compound  space group  method  d-orbital contribution to the valence band maximum from PBEsol+U+V [%]  mean linear-response U [eV]  linear-response inter-site V averaged over the ligands [eV]
Fe(BF4)F  No. 15  PBEsol+U+V  90  6.81  1.18
NaCoAlF6  R3  PBEsol+U+V  43  7.44  1.28
CaFeF5  No. 15  PBEsol+U+V  26  5.18  1.57